Computed values

61.4HfO$_2$–20.5Al$_2$O$_3$–18.1SiO$_2$ glass (mol%) was studied in r2SCAN+rVV10 (remark: a learned potential made the glass), where its mass density ρ$_m$ equals 6.60 g cm⁻³.